formula	system	method	result
gaseous Y(NH2)(NMe2)2⁺	doublet, cation of: amidobis(dimethylamido)yttrium	ωB97X-D3(BJ)	Hirshfeld charge on the Y atom 0.97 e; Hirshfeld charge on the amido ligand -0.22 e; least positive Hirshfeld charge on one dimethylamido ligand -0.10 e; most positive Hirshfeld charge on one dimethylamido ligand 0.35 e; Hirshfeld spin population on the Y atom 0.01; Hirshfeld spin population on the amido ligand 0.00
gaseous Y(iPr-fmd)3⁺	doublet, cation of: tris(N,N'-diisopropylformamidinato)yttrium	ωB97X-D3(BJ)	Hirshfeld charge on the Y atom 0.67 e; least positive Hirshfeld charge on one N,N'-diisopropylformamidinato ligand -0.09 e; most positive Hirshfeld charge on one N,N'-diisopropylformamidinato ligand 0.53 e; Hirshfeld spin population on the Y atom 0.01; lowest Hirshfeld spin population on one N,N'-diisopropylformamidinato ligand 0.00; highest Hirshfeld spin population on one N,N'-diisopropylformamidinato ligand 0.98